Compound; Space group; Theory; Result
Pb5Te2; R-3m; r2SCAN meta-GGA; "ωp,mid/ωp,max (principal values) 1; flat-surface solar absorptance 36 %; luminous transmittance in daylight (10 nm film) 14 %; plasmonic FOM (−Re ε/Im ε) at 350 nm 0.99; spectral reflectance at 350 nm 64 %; variation of reflectance R with polarisation at 350 nm 14 points"
CsCl-type YSb; Pm-3m, cubic; r2SCAN+rVV10; "ωp,mid/ωp,max (principal values) 1; flat-surface solar absorptance 50 %; luminous transmittance in daylight (10 nm film) 36 %"
Hf8C5; R-3m, rhombohedral; r2SCAN meta-GGA; "ωp,mid/ωp,max (principal values) 1; flat-surface solar absorptance 51 %; luminous transmittance in daylight (200 nm film) 0.00 %; plasmonic FOM (−Re ε/Im ε) at 555 nm 0.00; spectral reflectance at 555 nm 44 %; variation of reflectance R with polarisation at 555 nm 5 points"
CaYTe2; Fd-3m; r2SCAN meta-GGA; "ωp,mid/ωp,max (principal values) 1; flat-surface solar absorptance 63 %; luminous transmittance in daylight (200 nm film) 11 %; plasmonic FOM (−Re ε/Im ε) at 555 nm 0.00; spectral reflectance at 555 nm 13 %; variation of reflectance R with polarisation at 555 nm 0 points"
Zn2GaAl3; Cmcm, orthorhombic; r2SCAN meta-GGA; "ωp,mid/ωp,max (principal values) 0.92; flat-surface solar absorptance 9 %; luminous transmittance in daylight (10 nm film) 8 %; plasmonic FOM (−Re ε/Im ε) at 633 nm 2.81; spectral reflectance at 633 nm 92 %; variation of reflectance R with polarisation at 633 nm 0 points"
Ta5As4; I4/m; r2SCAN+rVV10; "ωp,mid/ωp,max (principal values) 0.68; flat-surface solar absorptance 47 %; luminous transmittance in daylight (10 nm film) 26 %; plasmonic FOM (−Re ε/Im ε) at 633 nm 0.00; spectral reflectance at 633 nm 51 %; variation of reflectance R with polarisation at 633 nm 10 points"
Ta3Zn2Al10; C2/m, monoclinic; r2SCAN meta-GGA; "ωp,mid/ωp,max (principal values) 0.94; flat-surface solar absorptance 44 %; luminous transmittance in daylight (10 nm film) 12 %; plasmonic FOM (−Re ε/Im ε) at 633 nm 0.00; spectral reflectance at 633 nm 57 %; variation of reflectance R with polarisation at 633 nm 7 points"
MgPtSi; Pnma, orthorhombic; r2SCAN meta-GGA; "ωp,mid/ωp,max (principal values) 0.94; flat-surface solar absorptance 36 %; luminous transmittance in daylight (10 nm film) 32 %; plasmonic FOM (−Re ε/Im ε) at 633 nm 0.60; spectral reflectance at 633 nm 66 %; variation of reflectance R with polarisation at 633 nm 11 points"